Computed values

A substitutional Cl impurity at the O site in InNbO4 (indium niobate) (space group C2/m) (Wyckoff 4i, x = 0.13, y = 0, z = 0.99, growth conditions giving the defect its lowest formation energy) was studied in r2SCAN with HSE06 band edges (remark: further charges may be stable), where its formation energy with Fermi level in mid gap equals 0.40 eV.
Within r2SCAN with HSE06 band edges, antisite Sc on the La sublattice in perovskite lanthanum scandate (optimal growth conditions for forming the defect) is found to have a formation energy with Fermi level in mid gap of 1.32 eV.